Hf5Ru4Zn in P4/mmm, tetragonal by r2SCAN -> volume-normalized absorption cross section of a small nanosphere in water (400–700 nm) 12 μm²/μm³, volume-normalized absorption cross section of a small nanosphere in water (700–1350 nm) 4.0 μm²/μm³
TiMoAl6 in P4/mmm, tetragonal by r2SCAN -> average volume per atom 15.1 Å^3/atom